Calculated properties

According to RPBE, the Pd–vacancy pair in Ni [Fm-3m, #225] (lowest-energy state along the hop path) has an on-site magnetic moment of the solute of 0.2 μ_B and a ΔM_tot (defective minus pristine cell) of -0.9 μ_B.
At the r²SCAN level, a pair made of vanadium at a substitutional site and a single vacancy in α-Ta (lowest-energy state along the hop path) shows an on-site magnetic moment of the solute of 1.4 μ_B and a ΔM_tot (defective minus pristine cell) of 1.5 μ_B.